Computed values

Within LDA (VWN), Cr<sub>3</sub>C<sub>2</sub>N (P-62m) (+0.8% isotropic strain within the (0001) plane) (remark: doubtful) is found to have a DOS within ~0.2 eV of E<sub>F</sub> of 0.401 states/eV per atom.

Within DFT-PBEsol, W<sub>4</sub>BO (I-4m2) is found to have a DOS within ~0.2 eV of E<sub>F</sub> of 0.435 states/eV per atom.

Within DFT-PBE, L12 Ni<sub>3</sub>Fe (+1% axial strain in the [001] direction) is found to have a DOS within ~0.2 eV of E<sub>F</sub> of 0.711 states/eV per atom, a spin polarisation of the electronic states near the Fermi level of -57.96 % and a maximum atom-resolved spin moment of 2.842 μB. In experiments on unstrained Ni3Fe (Cu3Au type, Pm-3m), the ordered moment is 2.97 μB (for Fe, ordered, neutron diffraction).

Within DFT-PBEsol, RuPd<sub>2</sub>NiSi<sub>4</sub> (Pm) (-2.4% axial strain in the [100] direction) is found to have a DOS within ~0.2 eV of E<sub>F</sub> of 0.311 states/eV per atom, an E(ε) − E(0) of 4.271 meV per atom and a σ (uniaxial, tension positive) of -4.471 GPa.